crystal & system & functional & remark & free surface segregation energy E$_{seg}$ (bulk Ru substitutional reference, most stable site on either fracture surface, exothermic negative) [eV] \\
\hline
Si at the Σ7 (0001) twist grain boundary in hcp Ru & one solute atom per 1.33 nm² & r2SCAN meta-GGA & not checked against measurements & -1.18 \\